{"formula": "InBi", "sg": "#129", "xc": "r2SCAN with spin–orbit coupling", "remark": "The undoped crystal's own electrons and holes change the coefficient by 10 μV/K or more up to 10²⁰ per cm³ at 300 K, up to 10²¹ at 600 K and up to 10²¹ at 900 K, and the second set's often at heavier doping and lower temperature too. Those values hang on the overlap, and on giving electrons and holes the same relaxation time. r2SCAN can close a real gap. HSE06 gives these bands no gap", "undoped conductivity over relaxation time (a, 300 K) [×10¹⁸ per Ω m s]": 74, "undoped conductivity over relaxation time (a, 600 K) [×10¹⁸ per Ω m s]": 82, "undoped conductivity over relaxation time (a, 900 K) [×10¹⁸ per Ω m s]": 95, "undoped conductivity over relaxation time (c, 300 K) [×10¹⁸ per Ω m s]": 36, "undoped conductivity over relaxation time (c, 600 K) [×10¹⁸ per Ω m s]": 40, "undoped conductivity over relaxation time (c, 900 K) [×10¹⁸ per Ω m s]": 46}
{"formula": "WNiP2", "sg": "P63/mmc", "xc": "HSE06 with spin–orbit coupling", "undoped conductivity over relaxation time (300 K) [×10¹⁸ per Ω m s]": 220, "undoped conductivity over relaxation time (600 K) [×10¹⁸ per Ω m s]": 220, "undoped conductivity over relaxation time (900 K) [×10¹⁸ per Ω m s]": 220}
{"formula": "Ag3(SeO4)F", "sg": "#215", "xc": "r2SCAN with spin–orbit coupling", "remark": "The undoped crystal's own electrons and holes change the coefficient by 10 μV/K or more up to 10¹⁸ per cm³ at 600 K and up to 10²⁰ at 900 K, and the second set's often at heavier doping and lower temperature too. Those values, of which some even have their sign reversed, hang on the gap, and on giving electrons and holes the same relaxation time. r2SCAN usually makes a gap too narrow. HSE06 gives these bands a gap of 1.97 eV", "undoped conductivity over relaxation time (600 K) [×10¹⁸ per Ω m s]": 0.020, "undoped conductivity over relaxation time (900 K) [×10¹⁸ per Ω m s]": 0.31}
{"formula": "Na2PtC2", "sg": "#164", "xc": "r2SCAN with spin–orbit coupling", "remark": "The undoped crystal's own electrons and holes change the coefficient by 10 μV/K or more up to 10¹⁹ per cm³ at 300 K, up to 10²⁰ at 600 K and up to 10²⁰ at 900 K, and the second set's often at heavier doping and lower temperature too. Those values, of which some even have their sign reversed, hang on the gap, and on giving electrons and holes the same relaxation time. r2SCAN usually makes a gap too narrow. HSE06 gives these bands a gap of 0.62 eV", "undoped conductivity over relaxation time (a, 300 K) [×10¹⁸ per Ω m s]": 0.089, "undoped conductivity over relaxation time (a, 600 K) [×10¹⁸ per Ω m s]": 1.1, "undoped conductivity over relaxation time (a, 900 K) [×10¹⁸ per Ω m s]": 3.2, "undoped conductivity over relaxation time (c, 300 K) [×10¹⁸ per Ω m s]": 0.57, "undoped conductivity over relaxation time (c, 600 K) [×10¹⁸ per Ω m s]": 7.1, "undoped conductivity over relaxation time (c, 900 K) [×10¹⁸ per Ω m s]": 20}